Simulation summary

Calculations on TaS2 (Ama2) with r2SCAN+rVV10 yield a mass per unit volume of 6.67 g/cm3, an energy relative to the most stable decomposition products of 10 meV per atom and an energy of cohesion of 6.03 eV/atom. In experiments on TaS2 (hexagonal), the density is 6.86 g/cm³ (298 K). In experiments on TaS2 (phase not stated), the cohesive energy is 5.87 eV per atom. Calculations on SiB$_{31}$P$_{32}$ (R3m, #160) with r2SCAN+rVV10 yield a mass per unit volume of 2.98 g/cm3, an energy relative to the most stable decomposition products of 45 meV per atom, an energy of cohesion of 5.34 eV/atom and a DOS at E$_{F}$ of 0.08 per eV per atom. With r2SCAN, we obtain for gurimite (V$_{2}$Ba$_{3}$O$_{8}$) a mass per unit volume of 5.16 g/cm3, an energy relative to the most stable decomposition products of -141 meV per atom and an energy of cohesion of 6.08 eV/atom. In experiments on it, the density is 5.14 g/cm³. Calculations on La2O2(SO4) (C2/c) with r2SCAN yield a mass per unit volume of 5.44 g/cm3, an energy relative to the most stable decomposition products of -121 meV per atom and an energy of cohesion of 6.05 eV/atom. As measured, La2O2(SO4) (C2/c) has a density of 5.58 g/cm³ (X-ray density). With r2SCAN, we obtain for RuO$_{2}$ (P4$_{2}$/mnm, #136) a mass per unit volume of 7.03 g/cm3, an energy relative to the most stable decomposition products of -208 meV per atom, an energy of cohesion of 5.19 eV/atom and a DOS at E$_{F}$ of 0.38 per eV per atom. When RuO2 (P42/mnm) is measured, the density is 7.05 g/cm³ (tetragonal, 298 K) and the cohesive energy is 5.02 eV per atom (heats of formation). With r2SCAN, we obtain for Pt$_{4}$Re$_{3}$ (P6$_{3}$/m, #176) a mass per unit volume of 21.34 g/cm3, an energy of cohesion of 6.60 eV/atom and a DOS at E$_{F}$ of 0.72 per eV per atom. Calculations on Ru2VGa (Fm-3m) with r2SCAN yield a mass per unit volume of 10.06 g/cm3, an energy relative to the most stable decomposition products of -145 meV per atom, an energy of cohesion of 5.58 eV/atom and a DOS at E$_{F}$ of 0.13 per eV per atom. With HSE06, we obtain for Cu$_{5}$NiCa$_{6}$As$_{6}$ (P$\bar{6}$2m, #189) a mass per unit volume of 4.84 g/cm3 and an energy relative to the most stable decomposition products of 59 meV per atom. Calculations on CoMgGe (P4/nmm, #129) with r2SCAN yield a mass per unit volume of 5.69 g/cm3, an energy relative to the most stable decomposition products of -1 meV per atom, an energy of cohesion of 3.65 eV/atom and a DOS at E$_{F}$ of 0.41 per eV per atom. With r2SCAN+D4, we obtain for stibioclaudetite (SbAsO$_{3}$) a mass per unit volume of 5.05 g/cm3 and an energy relative to the most stable decomposition products of -18 meV per atom. Calculations on Ti$_{5}$Al$_{2}$N$_{3}$ (R$\bar{3}$m, #166) with r2SCAN yield a mass per unit volume of 4.51 g/cm3, an energy relative to the most stable decomposition products of 9 meV per atom, an energy of cohesion of 5.92 eV/atom and a DOS at E$_{F}$ of 0.53 per eV per atom. With r2SCAN+U, we obtain for Ba$_{4}$Mn$_{4}$MoO$_{28}$P$_{7}$ (P1, #1) a mass per unit volume of 4.27 g/cm3 and an energy relative to the most stable decomposition products of 33 meV per atom. With r2SCAN, we obtain for SnPbCa$_{2}$Si$_{2}$O$_{10}$ (P2$_{1}$, #4) a mass per unit volume of 4.83 g/cm3, an energy relative to the most stable decomposition products of 75 meV per atom and an energy of cohesion of 5.50 eV/atom. With r2SCAN+rVV10, we obtain for RhAgS$_{2}$ (P3m1, #156) a mass per unit volume of 6.39 g/cm3, an energy relative to the most stable decomposition products of 48 meV per atom and an energy of cohesion of 4.19 eV/atom. Calculations on Ag (C2/m, #12) with PBEsol yield a mass per unit volume of 9.75 g/cm3, an energy relative to the most stable decomposition products of 70 meV per atom and a DOS at E$_{F}$ of 0.30 per eV per atom. In the lab, Ag (phase not stated) shows a density of 10.5 g/cm³ (293 K, cubic). Calculations on CsY36N36 (P4/mmm) with r2SCAN+rVV10 yield a mass per unit volume of 5.15 g/cm3, an energy relative to the most stable decomposition products of 96 meV per atom, an energy of cohesion of 6.43 eV/atom and a DOS at E$_{F}$ of 0.08 per eV per atom. With HSE06, we obtain for Ca$_{3}$V$_{12}$O$_{32}$B (P1, #1) a mass per unit volume of 3.18 g/cm3 and an energy relative to the most stable decomposition products of 33 meV per atom. With r2SCAN, we obtain for TaHfC (Pnma, #62) a mass per unit volume of 13.77 g/cm3, an energy relative to the most stable decomposition products of 74 meV per atom, an energy of cohesion of 7.99 eV/atom and a DOS at E$_{F}$ of 0.46 per eV per atom. Calculations on Ta$_{7}$Na$_{3}$O$_{19}$ (P6$_{3}$/m, #176) (no spin) with r2SCAN yield a mass per unit volume of 7.88 g/cm3 and an energy of cohesion of 6.78 eV/atom. Calculations on PdZn$_{26}$O$_{27}$ (I4/mmm, #139) with r2SCANh yield a mass per unit volume of 7.07 g/cm3 and an energy relative to the most stable decomposition products of 125 meV per atom. With r2SCAN, we obtain for Sn$_{2}$Mg$_{6}$NaRb$_{3}$O$_{12}$ (C2/m, #12) a mass per unit volume of 4.89 g/cm3, an energy relative to the most stable decomposition products of 87 meV per atom and an energy of cohesion of 4.55 eV/atom. Calculations on Ga$_{2}$ZnCu$_{3}$Ni$_{8}$Ge$_{5}$ (P1, #1) with r2SCAN yield a mass per unit volume of 8.21 g/cm3, an energy relative to the most stable decomposition products of 36 meV per atom, an energy of cohesion of 4.19 eV/atom and a DOS at E$_{F}$ of 0.45 per eV per atom. Calculations on Be$_{21}$Zn$_{6}$GeTe$_{28}$ (R3, #146) with r2SCAN yield a mass per unit volume of 5.15 g/cm3, an energy relative to the most stable decomposition products of 44 meV per atom and an energy of cohesion of 3.22 eV/atom. With r2SCAN, we obtain for SnNi$_{2}$Co$_{2}$Mn$_{2}$Ge (P$\bar{4}$m2, #115) a mass per unit volume of 8.86 g/cm3 and an energy of cohesion of 4.24 eV/atom.